Computed values

| crystal | symmetry | functional | remark | highest zone-center phonon [cm-1] |
|---|---|---|---|---|
| Au2CuSn4 | C2/m | PET-OMAD-S (machine-learned potential) | without LO-TO splitting | 194 |
| BaAg₅Ga₂ | Immm | PET-OMAD-S (machine-learned potential) | without LO-TO splitting | 202 |